Simulation summary

ZrMo2 [I41/amd], neutral Zr-on-Mo antisite, under -0.8% of biaxial strain in the (001) plane, 24-atom cell, Zr-rich by PBEsol -> formation energy 0.52 eV